First-principles data

GGA-PBE run on ZnGeBr6, sheet finished: calculated VBM–CBM gap = 1.4 eV
HSE run on Bi2AgS3Br in P21/m finished: calculated VBM–CBM gap = 1.3 eV
HSE run on Ta2O5 in Cmmm finished: calculated VBM–CBM gap = 3.6 eV [experiment: Ta2O5 (phase not stated): band gap = 4.2 eV (300 K)]
HSE06@PBE run on α-PbF2 in Pnma finished: calculated VBM–CBM gap = 5.5 eV [experiment: PbF2 (phase not stated): band gap = 5.8 eV (300 K)]